## monoclinic LaZnInTe3 (P21/m, no. 11)
r²SCAN+rVV10 results
E_hull: 132 meV/atom
E_coh per atom: 3.61 eV/atom
mass density: 5.61 g cm⁻³
formation energy with SOC: -0.924 eV/atom

## CsLiAg2Cl4 (I-42m)
r²SCAN+rVV10 results
m* of holes parallel to the (001) plane: 1.4 m_e
hole mass parallel to the c-axis: 2.4 m_e

## hexagonal Mg3In (P63/mmc, no. 194)
DFT (r2SCAN) results
CIE 1976 lightness: 93
a* coordinate in CIELAB color space: 0.00
CIE b*: -2
chroma C*: 2

## orthorhombic Ca2MgBi2 (Cmc21, no. 36)
r²SCAN+rVV10 shifted to the HSE06 gap results
calculated absorption edge offset above Eg: 0.57 eV
lowest photon energy with direct absorption coefficient α_dir ≥ 10 μm⁻¹: 2.08 eV
optical absorption coefficient for vertical transitions at a wavelength of 589 nm: 11 per μm
η_max of an ideal 0.5 μm thick solar cell (direct transitions only): 15.8 %

## tetragonal LaRh2GeSb (P4/nmm, no. 129)
DFT (r2SCAN) results
E_f: -1.0 eV/atom

## tetragonal TiPd5In4 (P4/mmm, no. 123)
DFT (r2SCAN) results
n(In 5p) per atom summed over filled states: 2.1
In 5p-band center vs. EF (occupied states): -3.78 eV

## monoclinic NaHg2F8 (C2/m, no. 12)
r²SCAN+rVV10 results
magnitude of the Hg spin magnetic moment with spin-orbit coupling: 0.16 Bohr magnetons

## monoclinic Hf2Al6Ge (C2/m, no. 12)
DFT (r2SCAN) results
n(Ge 4p) per atom summed over filled states: 2.6
Ge 4p-band center vs. EF (occupied states): -3.91 eV